First-principles data

Within DFT (r2SCAN), substitutional Ga on the C site in CSiO4 (P21) (substituted fraction x = 1/4) is found to have a total spin moment per cell of 1 μ_B and a largest local magnetic moment (spin contribution) of 0.508 μ_B.
Within DFT (PBEsol), a neutral Sc self-interstitial in Ca4Y3ScTe8 (R-3m) (32-atom simulation cell, with respect to the elemental phases) is found to have an E_form of 2.7 eV.